Calculated properties

Crystal  Symmetry  Theory  Bulk modulus [GPa]
Mo2IrRh  P4/mmm  HSE06  329
Be2AgGaSe4  I-42m  PBEsol  70
GaAlB2As4  Amm2  SevenNet-l3i5 (machine-learned potential)  58
K2GaInO4  P2/m  MACE-MPA-0+D3(BJ) (machine-learned potential)  102
Sr2Ni2In3Sn3  C2  PBEsol  62
Sr2HgGe  Fm-3m  PBEsol  38
NiFe2ZnN  P4/mmm  PBEsol  197
LaScAl2  P4/mmm  PET-OMat-S (machine-learned potential)  61